Within DFT-PBEsol, Ir4 Pd3 V1 [I4/mmm, #139] (remark: without LO-TO splitting) is found to have a top optical phonon of 251 cm-1.